[rev-vdW-DF2] CH3 on the Al-precovered (9.8 atoms nm⁻²), Al/Ir-terminated IrAl(110) surface, slab area 1.02 × 10⁻¹⁴ cm² per cell (remark: the search may have missed a lower arrangement of the layer): Bader charge on the adsorbate (net) = -0.73 e, adsorption-induced work function shift Δφ = 0.05 eV, highest-frequency harmonic mode of the adsorbate = 3012 cm^-1
[rev-vdW-DF2] CCHCHCHCHC* on Ir(100): Bader charge on the adsorbate (net) = -0.89 e, Δφ on adsorption at 1.19 nm² per adsorbate = -0.74 eV, highest-frequency harmonic mode of the adsorbate = 2979 cm^-1
[rev-vdW-DF2] Al/Ru-terminated RuAl(110) with adsorbed cyclo-C(CC)CCHCHCH: Bader charge on the adsorbate (net) = -1.59 e, Δφ on adsorption at 1.01 nm² per adsorbate = -0.46 eV, highest-frequency harmonic mode of the adsorbate = 3126 cm^-1
[rev-vdW-DF2] Al(CH3)2Cl adsorbed on Al-terminated θ-CuAl2(001) precovered with 2.2 Me-amd per nm², 1.83 nm² cell, Me-amd: N,N'-dimethylacetamidinate (remark: the layer rearranges into a lower form than its reference): Bader charge on the adsorbate (net) = -0.54 e, adsorption-induced work function shift Δφ = 0.31 eV, highest-frequency harmonic mode of the adsorbate = 3021 cm^-1
[rev-vdW-DF2] Rh(100)-adsorbed Rh(CF3C(O)CC(CF3)O)(CO)2: Bader charge on the adsorbate (net) = -1.30 e, Δφ on adsorption at 1.82 nm² per adsorbate = 0.41 eV, highest-frequency harmonic mode of the adsorbate = 2003 cm^-1
[r2SCAN+rVV10] H2 adsorbed on Ge(100)-(2×1) with one OH and one H per dimer, all OH on the same side of the row, associative (non-dissociative) adsorption at 0.78 nm⁻²: Bader charge on the adsorbate (net, positive for electron loss) = -0.01 e, adsorbate-induced shift of the vacuum level = 0.01 eV
[rev-vdW-DF2] Si3H8 on the Si-terminated (111) facet of TiSi2 (C54 structure) after preadsorption of 10.3 CH3 per nm², slab area 1.36 × 10⁻¹⁴ cm² per cell (remark: the surface itself rearranges; it may split as it lands; the layer has a lower arrangement that the search missed; may include a further rebuilding of the surface): Bader charge on the adsorbate (net) = 0.00 e, adsorption-induced work function shift Δφ = -0.01 eV, highest-frequency harmonic mode of the adsorbate = 2164 cm^-1
[rev-vdW-DF2] Co(iPr-dad) adsorbed on Co/Si-terminated CoSi(100) precovered with 15.4 Si per nm², 1.56 nm² cell, iPr-dad: 1,4-diisopropyl-1,4-diazabutadiene (remark: the surface itself rearranges; the layer rearranges into a higher form than its reference, and a lower one may exist; the layer is metastable): Bader charge on the adsorbate (net) = -1.95 e, adsorption-induced work function shift Δφ = -0.65 eV, highest-frequency harmonic mode of the adsorbate = 3020 cm^-1
[rev-vdW-DF2] CH3 adsorbed on Si-terminated CoSi2(111) precovered with 4.0 (Cp) per nm², 1.49 nm² cell (remark: the layer has a lower arrangement that the search missed): Bader charge on the adsorbate (net) = -0.65 e, adsorption-induced work function shift Δφ = -0.03 eV, highest-frequency harmonic mode of the adsorbate = 3029 cm^-1
[rev-vdW-DF2] Cl_ad on the Si-terminated TaSi2(10-12) slab already carrying 17.7 Ta adatoms per nm², slab area 1.53 × 10⁻¹⁴ cm² per cell (remark: the surface itself rearranges; an adsorbed state may be short-lived; the layer has a lower arrangement that the search missed): Bader charge on the adsorbate (net) = -0.67 e, adsorption-induced work function shift Δφ = 0.03 eV, highest-frequency harmonic mode of the adsorbate = 257 cm^-1
[rev-vdW-DF2] CH3CH2OH adsorbed on Mo(110) precovered with 8.9 Cl per nm², 1.12 nm² cell: Bader charge on the adsorbate (net) = 0.00 e, adsorption-induced work function shift Δφ = -0.45 eV, highest-frequency harmonic mode of the adsorbate = 3658 cm^-1
[rev-vdW-DF2] Si2Cl6 adsorbed on Si-terminated IrSi(011) (axes b < a < c) precovered with 2.5 CH2CHCH2 per nm², slab area 1.57 × 10⁻¹⁴ cm² per cell: Bader charge on the adsorbate (net) = -0.03 e, adsorption-induced work function shift Δφ = 0.04 eV, highest-frequency harmonic mode of the adsorbate = 592 cm^-1
[rev-vdW-DF2] SiH2CH3 on Si-terminated tetragonal MoSi2(112) with 6.5 CH3 nm⁻² preadsorbed, slab area 1.24 × 10⁻¹⁴ cm² per cell (remark: the surface itself rearranges; the layer has a lower arrangement that the search missed; may include a further rebuilding of the surface): Bader charge on the adsorbate (net) = -0.34 e, adsorption-induced work function shift Δφ = 0.04 eV, highest-frequency harmonic mode of the adsorbate = 3043 cm^-1
[rev-vdW-DF2] atomic Cl adsorbed on Si-terminated Mo3Si(110) precovered with 17.7 F per nm², 1.35 nm² cell (remark: the surface itself rearranges; the layer rearranges into a higher form than its reference, and a lower one may exist): Bader charge on the adsorbate (net) = -0.58 e, adsorption-induced work function shift Δφ = -0.19 eV, highest-frequency harmonic mode of the adsorbate = 237 cm^-1
[rev-vdW-DF2] atomic N adsorbed on Al/Co-terminated CoAl(110) precovered with 14.3 Al per nm², 0.91 nm² cell (remark: the surface itself rearranges): Bader charge on the adsorbate (net) = -2.49 e, adsorption-induced work function shift Δφ = -0.10 eV, highest-frequency harmonic mode of the adsorbate = 721 cm^-1
[r2SCAN+rVV10] ZnEt2 adsorbed on clean GaSb(110), associative (non-dissociative) adsorption at 0.63 nm⁻² (remark: at best metastable, as a reacted form is lower in r2SCAN+rVV10): Bader charge on the adsorbate (net, positive for electron loss) = -0.02 e, adsorbate-induced shift of the vacuum level = -0.29 eV
[rev-vdW-DF2] Al(N(CH3)2)3 adsorbed on Al/Sc-terminated Al3Sc(111) precovered with 6.9 Cl per nm², slab area 2.03 × 10⁻¹⁴ cm² per cell (remark: the layer rearranges into a higher form than its reference, and a lower one may exist): Bader charge on the adsorbate (net) = -0.30 e, adsorption-induced work function shift Δφ = -0.41 eV, highest-frequency harmonic mode of the adsorbate = 3063 cm^-1
[r2SCAN+rVV10] RuO4 on hydroxylated wurtzite ZnO(0001) (5.6 bridging OH/nm²), associative (non-dissociative) adsorption at 0.92 nm⁻² (remark: the gap nearly closes, so it's sensitive to the cell and method; the slab has an unscreened polarization field; a bond of the surface opens): Bader charge on the adsorbate (net, positive for electron loss) = -0.77 e, adsorbate-induced shift of the vacuum level = 1.13 eV, unsigned net spin moment of the adsorbate by Hirshfeld population analysis = 0.73 Bohr magnetons
[r2SCAN+rVV10] ZrCl4 adsorbed on bare Si(111), with adatoms and rest atoms (2×2), coverage 0.65 per nm², intact (remark: partly dissociated, with a bond stretched by over 18%; at best metastable, as a reacted form is lower in r2SCAN+rVV10): Bader charge on the adsorbate (net, positive for electron loss) = -0.46 e, adsorbate-induced shift of the vacuum level = 0.20 eV
[r2SCAN+rVV10] SiMe3Cl adsorbed on AlN(0001), with three F for every four top Al atoms, associative (non-dissociative) adsorption at 1.00 nm⁻² (remark: the slab has an unscreened polarization field; at best metastable, as a reacted form is lower in r2SCAN+rVV10; a bond of the surface opens): Bader charge on the adsorbate (net, positive for electron loss) = 0.05 e, adsorbate-induced shift of the vacuum level = -0.46 eV
[rev-vdW-DF2] SiH3SiH2SiH2 on CO-covered, Si-terminated NiSi2(111) (CO coverage 7.8 nm⁻²), slab area 1.15 × 10⁻¹⁴ cm² per cell (remark: an adsorbed state may be short-lived; the layer has a lower arrangement that the search missed; the layer is metastable): Bader charge on the adsorbate (net) = 0.20 e, adsorption-induced work function shift Δφ = -0.32 eV, highest-frequency harmonic mode of the adsorbate = 2196 cm^-1
[r2SCAN+rVV10] RuCp2 adsorbed on bare WC(0001), ending in W, coverage 1.14 per nm², intact (remark: partly dissociated, with a bond stretched by over 18%): Bader charge on the adsorbate (net, positive for electron loss) = -2.07 e, ΔWF on adsorption = -1.64 eV
[r2SCAN+rVV10] acetic acid adsorbed on bare α-Al2O3(1-102), coverage 0.82 per nm², intact (remark: at best metastable, as a reacted form is lower in r2SCAN+rVV10): Bader charge on the adsorbate (net, positive for electron loss) = -0.35 e, adsorbate-induced shift of the vacuum level = -0.21 eV
[rev-vdW-DF2] COOH(ads) on C2H5-precovered Ru(10-15) with a C2H5 areal density of 5.9 × 10^14 cm⁻², slab area 1.35 × 10⁻¹⁴ cm² per cell (remark: the layer rearranges into a higher form than its reference, and a lower one may exist; the layer has a lower arrangement that the search missed; the search may have missed a lower arrangement of the layer): Bader charge on the adsorbate (net) = -0.53 e, adsorption-induced work function shift Δφ = 0.12 eV, highest-frequency harmonic mode of the adsorbate = 3490 cm^-1
[rev-vdW-DF2] CH3CO adsorbed on Al/Cu-terminated η2-CuAl(001) (axes b < c < a): Bader charge on the adsorbate (net) = -1.03 e, Δφ on adsorption at 1.23 nm² per adsorbate = -0.20 eV, highest-frequency harmonic mode of the adsorbate = 3029 cm^-1
[r2SCAN+rVV10] NiCp2 adsorbed on bare monoclinic HfO2(-111), associative (non-dissociative) adsorption at 0.76 nm⁻²: Bader charge on the adsorbate (net, positive for electron loss) = 0.07 e, adsorbate-induced shift of the vacuum level = -0.82 eV, unsigned net spin moment of the adsorbate by Hirshfeld population analysis = 1.94 Bohr magnetons
[rev-vdW-DF2] adsorbed Hf(CH3NCH2) on the silicon-terminated (210) surface of HfSi (indexed with b < c < a): Bader charge on the adsorbate (net) = 0.32 e, Δφ on adsorption at 1.07 nm² per adsorbate = -0.43 eV, highest-frequency harmonic mode of the adsorbate = 2997 cm^-1
[r2SCAN+rVV10] InMe3 adsorbed on bare anatase TiO2(001), associative (non-dissociative) adsorption at 0.78 nm⁻² (remark: partly dissociated, with a bond stretched by over 18%; the real surface's reconstruction is left out; the surface is metastable, as it has a lower form; at best metastable, as a reacted form is lower in r2SCAN+rVV10; a bond of the surface opens): Bader charge on the adsorbate (net, positive for electron loss) = 0.26 e, adsorbate-induced shift of the vacuum level = -0.40 eV
[rev-vdW-DF2] SiH3(ads) on (Ni,Si)-terminated NiSi(111) with CO(ads) already present at 8.6 nm⁻², slab area 1.16 × 10⁻¹⁴ cm² per cell (remark: the surface itself rearranges; the layer rearranges into a higher form than its reference, and a lower one may exist): Bader charge on the adsorbate (net) = 0.20 e, adsorption-induced work function shift Δφ = -0.05 eV, highest-frequency harmonic mode of the adsorbate = 2221 cm^-1
[rev-vdW-DF2] AlHCl adsorbed on Al-terminated D023-ZrAl3(110): Bader charge on the adsorbate (net) = -0.70 e, Δφ on adsorption at 1.47 nm² per adsorbate = 0.39 eV, highest-frequency harmonic mode of the adsorbate = 1256 cm^-1
[rev-vdW-DF2] CH2CHC adsorbed on Si/Ti-terminated Ti5Si3(0001) (remark: the program warned about an electronic state): Bader charge on the adsorbate (net) = -1.64 e, Δφ on adsorption at 1.44 nm² per adsorbate = -0.08 eV, highest-frequency harmonic mode of the adsorbate = 3120 cm^-1
[rev-vdW-DF2] SiH2I adsorbed on Ru/Si-terminated CsCl-type RuSi(110) precovered with 3.1 PF3 per nm², slab area 0.97 × 10⁻¹⁴ cm² per cell: Bader charge on the adsorbate (net) = 0.17 e, adsorption-induced work function shift Δφ = -0.18 eV, highest-frequency harmonic mode of the adsorbate = 2128 cm^-1